At the MS0 level, Ba₄Ga₄AlSi₃ (space group I4̄2m) (remark: doubtful: it includes the strain energy of another functional's geometry) shows an energy of mixing from BaGaAl and BaGaSi in the P4/nmm structure of 8.242 meV/atom.